First-principles data

initially bare TiN(100), after adsorbing 16.8 F per nm², 0.71 nm² cell by r2SCAN+rVV10 (remark: a rebuilt layer, which a real surface needn't reach; from a provisional projection; the slab may be too thin) -> mean F–Ti pair ICOHP for added F located more than 0.6 Å below the topmost of its 2 bonded Ti -3.50 eV, average F-Ti bond order (ICOBI) for added F bonded to 2 Ti (at least one of them more than 0.6 Å above the F) 0.39